First-principles data

Crystal, Space group, Method, Result
In3NP2, P3m1, DFT-r2SCAN, calculated band gap 0.0 eV
Zr2SSe2Te, Pm, DFT (LDA), E_form -1.3 eV per atom